{"formula": "triclinic Ca1 F6 Fe1", "sg": "P-1, No. 2", "case": "element: Li", "xc": "r²SCAN+U", "mean binding energy of Li in the voids [eV per atom]": 6.31, "mean voltage on filling with Li [V]": 6.31, "swelling on filling with Li [%]": 6.7, "Li atoms taken up per formula unit": 1, "energy above rivals once filled with Li [meV per atom]": 29}